{"compound": "aluminum vanadate (AlVO4)", "space_group": "#2", "method": "DFT-r2SCAN", "net magnetic moment [μB/atom]": 0.00}
{"compound": "hexagonal tungsten disilicide", "space_group": "#180", "method": "the study of doping limits (r²SCAN, against HSE06's band edges)", "n-type doping limit below the conduction-band bottom [eV]": 0.36, "p-type doping limit above the valence-band top [eV]": -2.07, "lower doping limit [eV]": -2.07}